Compound, Space group, Case, Theory, True compressive stress at 0.8% compression [GPa], True compressive stress at 2% compression [GPa], True compressive stress at 4% compression [GPa], True compressive stress at 6% compression [GPa], True compressive stress at 8% compression [GPa], True compressive stress at 10% compression [GPa]
cubic indium monoarsenide (InAs), "F-43m, cubic", "compressive loading in the [100] direction, uniaxial stress state", PBEsol, 0.37, 0.89, 1.70, 2.41, 2.99, 3.49